1. stannite Cu2CdSnSe4 in I-42m, Pd substituting for Cu, 25% Pd: r2SCAN cell parameter a 5.842 Å, c 11.68 Å, average distance from the dopant site to its 4 nearest neighbors 2.501 Å, ΔV/V (per-atom volumes) 1.516 %